Calculated properties

Compound & System & Method & Remark & Ionic polarization from formal charges [μC/cm²] \\
\hline
SrO:Ba (rock salt, 8 Ba_Sr in 16 f.u.) & single SQS, zero stress, space group P1, pseudocubic axes with a ≤ b ≤ c & LDA & not checked against measurements; the cell is polar, so this may be a frozen ferroelectric's response; includes local shifts around the defects & 1.1 \\
8-formula-unit perovskite SrZrO3 cell containing 2 N in place of O and 1 vacant O site & lowest-energy config. found, stress = 0, SG P1, pseudocubic a ≤ b ≤ c & PBEsol & not checked against measurements; the cell is polar, so this may be a frozen ferroelectric's response; includes local shifts around the defects & 4.2 \\
anatase TiO2 with 1 Gd for Ti and 1 Ta for Ti in 16 formula units & lowest arrangement found, stress-free, space group P1, the ideal anatase cell's axes a ≤ b & r²SCAN+rVV10 & not checked against measurements; the cell is polar, so this may be a frozen ferroelectric's response; includes local shifts around the defects & 3.0 \\
perovskite-type CaTiO3 in which neodymium replaces 2 of the calcium atoms and aluminum replaces 2 of the titanium atoms in 8 formula units & one quasirandom cell at its zero-stress lattice parameters, Pm space group, pseudocubic axes ordered a ≤ b ≤ c & r²SCAN+rVV10 & not checked against measurements; the perovskite cell's tilts and polarity may come from its cation order; the cell is polar, so this may be a frozen ferroelectric's response; includes local shifts around the defects & 3.0 \\
Bi-doped rutile TiO2 with 1 Bi replacing Ti and 1 interstitial H per 16 formula units & lowest-energy configuration found, relaxed to zero stress, space group P1, parent rutile axes with a ≤ b & PBEsol & not checked against measurements; the rutile cell can't hold a distortion that may lower it; functionals disagree on how polar it is; the cell is polar, so this may be a frozen ferroelectric's response; undoped rutile TiO2 comes out much too soft; includes local shifts around the defects & 10.7 \\
perovskite BaTiO3 with 1 Na for Ba and 1 Nb for Ti in 8 formula units & one quasi-random cell, stress-free, space group R3m, pseudocubic axes a ≤ b ≤ c & LDA & not checked against measurements; the cell is polar, so this may be a frozen ferroelectric's response; includes local shifts around the defects & 17.6 \\
perovskite SrZrO3 with 1 Sr replaced by Cd in a supercell of 8 formula units & zero stress, Pm, pseudocubic a ≤ b ≤ c & PBEsol & not checked against measurements; the cell is polar, so this may be a frozen ferroelectric's response; includes local shifts around the defects & 2.8 \\
rutile TiO2 with 1 In for Ti and 1 Ta for Ti in 16 formula units & lowest arrangement found, stress-free, space group Cm, the ideal rutile cell's axes a ≤ b & LDA & not checked against measurements; the rutile cell can't hold a distortion that may lower it; functionals disagree on how polar it is; the cell is polar, so this may be a frozen ferroelectric's response; undoped rutile TiO2 comes out much too soft; includes local shifts around the defects & 1.6 \\